polar orthorhombic (Pca21) Hf0.5Zr0.5O2 with Sr on 6.25% of the cation sites and compensating vacancies on 3.12% of the O sites, clamped to the polar phase's (111) plane at +2% biaxial strain, in its own lowest orientation, one quasi-random Hf15Zr15Sr2O62 cell
functional: r²SCAN
remark: not checked against measurements; the best-oriented polar phase is strongly distorted
shortest cell edge in the pseudocubic setting: 5.123 Å
intermediate pseudo-cubic cell parameter: 5.151 Å
longest pseudocubic axis: 5.282 Å

antipolar o-HfO<sub>2</sub> (Pbca) with 9.38% of cation sites occupied by Ga and 9.38% by V, fully relaxed, single Hf<sub>26</sub>Ga<sub>3</sub>V<sub>3</sub>O<sub>64</sub> SQS
functional: LDA
remark: not checked against measurements
shortest cell edge in the pseudocubic setting: 4.900 Å
intermediate pseudo-cubic cell parameter: 4.961 Å
longest pseudocubic axis: 5.127 Å

antipolar Pbca phase of HfO<sub>2</sub> with 3.12% of anion sites occupied by N and 1.56% of O sites left vacant for charge compensation, in-plane lattice fixed to that of the (001)-oriented polar phase under 0% biaxial strain, own lowest-energy orientation, Hf<sub>32</sub>O<sub>61</sub>N<sub>2</sub> supercell
functional: r²SCAN+rVV10
remark: not checked against measurements
shortest cell edge in the pseudocubic setting: 5.020 Å
intermediate pseudo-cubic cell parameter: 5.057 Å
longest pseudocubic axis: 5.227 Å

m-phase HfO<sub>2</sub> (P21/c) containing scandium at 12.5% and tungsten at 6.25% of all cations, fully relaxed, single Hf<sub>26</sub>Sc<sub>4</sub>W<sub>2</sub>O<sub>64</sub> SQS
functional: r²SCAN
remark: not checked against measurements
shortest cell edge in the pseudocubic setting: 5.097 Å
intermediate pseudo-cubic cell parameter: 5.165 Å
longest pseudocubic axis: 5.278 Å

titanium-doped ZrO<sub>2</sub>, antipolar orthorhombic phase (Pbca), dopant concentration 12.5% of cation sites, in-plane lattice fixed to the polar phase's (001) plane at +2% biaxial strain, most stable orientation of this phase, one Zr<sub>28</sub>Ti<sub>4</sub>O<sub>64</sub> special quasirandom structure
functional: r²SCAN
remark: not checked against measurements
shortest cell edge in the pseudocubic setting: 4.912 Å
intermediate pseudo-cubic cell parameter: 5.130 Å
longest pseudocubic axis: 5.401 Å

In-substituted Pbca HfO<sub>2</sub> (antipolar orthorhombic), In/(all cations) = 6.25%, compensating O vacancy site fraction = 1.56%, in-plane lattice fixed to the polar phase's (111) plane at -2% biaxial strain, most stable orientation of this phase, one Hf<sub>30</sub>In<sub>2</sub>O<sub>63</sub> special quasirandom structure
functional: LDA
remark: not checked against measurements
shortest cell edge in the pseudocubic setting: 4.928 Å
intermediate pseudo-cubic cell parameter: 4.967 Å
longest pseudocubic axis: 5.146 Å

vacancy-compensated Gd-doped Pca2₁ HfO<sub>2</sub>, Gd on 6.25% of cation sites and vacancies on 1.56% of O sites, in-plane lattice fixed to the polar phase's (111) plane at +1% biaxial strain, most stable orientation of this phase, one Hf<sub>30</sub>Gd<sub>2</sub>O<sub>63</sub> special quasirandom structure
functional: GGA-PBEsol
remark: not checked against measurements
shortest cell edge in the pseudocubic setting: 5.058 Å
intermediate pseudo-cubic cell parameter: 5.094 Å
longest pseudocubic axis: 5.265 Å

vacancy-compensated Sc-doped Pca2₁ ZrO<sub>2</sub>, Sc on 12.5% of cation sites and vacancies on 3.12% of O sites, in-plane lattice fixed to the polar phase's (001) plane at -2% biaxial strain, most stable orientation of this phase, one Zr<sub>28</sub>Sc<sub>4</sub>O<sub>62</sub> special quasirandom structure
functional: r²SCAN
remark: not checked against measurements
shortest cell edge in the pseudocubic setting: 4.972 Å
intermediate pseudo-cubic cell parameter: 5.146 Å
longest pseudocubic axis: 5.285 Å

Zn/W co-doped tetragonal Hf<sub>0.5</sub>Zr<sub>0.5</sub>O<sub>2</sub> (P42/nmc) with 6.25% Zn and 6.25% W on the cation sites, fully relaxed, single Hf<sub>14</sub>Zr<sub>14</sub>Zn<sub>2</sub>W<sub>2</sub>O<sub>64</sub> SQS
functional: r²SCAN+rVV10
remark: not checked against measurements
shortest cell edge in the pseudocubic setting: 5.057 Å
intermediate pseudo-cubic cell parameter: 5.058 Å
longest pseudocubic axis: 5.231 Å

t-HfO<sub>2</sub> (space group P42/nmc) with 3.12% Sr on cation sites, 1.56% compensating V_O and 3.12% uncompensated V_O, each per O site, fully relaxed, single Hf<sub>31</sub>SrO<sub>61</sub> SQS
functional: r²SCAN+rVV10
remark: not checked against measurements; the tetragonal cell is distorted, and is tetragonal only on average
shortest cell edge in the pseudocubic setting: 5.072 Å
intermediate pseudo-cubic cell parameter: 5.081 Å
longest pseudocubic axis: 5.140 Å

monoclinic (P21/c) Hf0.5Zr0.5O2 with Ga on 6.25% of the cation sites and P on 6.25% of the cation sites, stress-free, one quasi-random Hf14Zr14Ga2P2O64 cell
functional: GGA-PBEsol
remark: not checked against measurements
shortest cell edge in the pseudocubic setting: 5.101 Å
intermediate pseudo-cubic cell parameter: 5.140 Å
longest pseudocubic axis: 5.333 Å

non-polar orthorhombic (Pbcn) HfO2 with La on 12.5% of the cation sites and compensating vacancies on 3.12% of the O sites, with the dopants filling adjacent cation planes in turn, normal to the polar phase's b axis, stress-free, Hf28La4O62 cell
functional: GGA-PBEsol
remark: not checked against measurements
shortest cell edge in the pseudocubic setting: 5.075 Å
intermediate pseudo-cubic cell parameter: 5.170 Å
longest pseudocubic axis: 5.544 Å

vacancy-compensated Ga-doped Pca2₁ ZrO<sub>2</sub>, Ga on 12.5% of cation sites and vacancies on 3.12% of O sites, in-plane lattice fixed to the polar phase's (001) plane at -2% biaxial strain, most stable orientation of this phase, one Zr<sub>28</sub>Ga<sub>4</sub>O<sub>62</sub> special quasirandom structure
functional: r²SCAN
remark: not checked against measurements
shortest cell edge in the pseudocubic setting: 4.953 Å
intermediate pseudo-cubic cell parameter: 5.177 Å
longest pseudocubic axis: 5.305 Å

Lu-substituted Pbca ZrO<sub>2</sub> (antipolar orthorhombic), Lu/(all cations) = 6.25%, compensating O vacancy site fraction = 1.56%, in-plane lattice fixed to the polar phase's (111) plane at 0% biaxial strain, most stable orientation of this phase, one Zr<sub>30</sub>Lu<sub>2</sub>O<sub>63</sub> special quasirandom structure
functional: r²SCAN
remark: not checked against measurements
shortest cell edge in the pseudocubic setting: 5.061 Å
intermediate pseudo-cubic cell parameter: 5.126 Å
longest pseudocubic axis: 5.276 Å

tin-doped ZrO<sub>2</sub>, monoclinic P21/c polymorph, 6.25% cation-site doping, in-plane lattice fixed to the polar phase's (001) plane at +2% biaxial strain, most stable orientation of this phase, one Zr<sub>30</sub>Sn<sub>2</sub>O<sub>64</sub> special quasirandom structure
functional: GGA-PBEsol
remark: not checked against measurements
shortest cell edge in the pseudocubic setting: 5.143 Å
intermediate pseudo-cubic cell parameter: 5.149 Å
longest pseudocubic axis: 5.368 Å

m-phase HfO<sub>2</sub> (P21/c) containing scandium at 6.25% and molybdenum at 3.12% of all cations, fully relaxed, single Hf<sub>29</sub>Sc<sub>2</sub>MoO<sub>64</sub> SQS
functional: r²SCAN+rVV10
remark: not checked against measurements
shortest cell edge in the pseudocubic setting: 5.081 Å
intermediate pseudo-cubic cell parameter: 5.176 Å
longest pseudocubic axis: 5.254 Å